According to HSE06, Co4MnTe6 (R-3, No. 148) (remark: not the ground state; doubtful) has a formation energy of -0.3 eV/atom.
At the LDA level, Rb8SiGeO8 (P1) (remark: doubtful: it includes the strain energy of another functional's geometry) shows a formation energy of -2.1 eV/atom.
According to PET-MAD-S 1.6 (machine-learned potential), NbTa2VC4 (R-3m, No. 166) has a formation energy of -0.7 eV/atom.
According to HSE06, Ca4PoTe3 (Pm-3m) has a formation energy of -1.8 eV/atom.